DFT results

crystal, system, functional, remark, Bader partial charge of the reacting copper atom at the transition state [e]
"Cu(111) surface, no adsorbates or surface termination groups", "reaction Si2H6 → SiH3* + SiH3* (dissociative adsorption), 0.88 nm² simulation cell", r2SCAN+rVV10, the saddle may be that of another motion, -0.17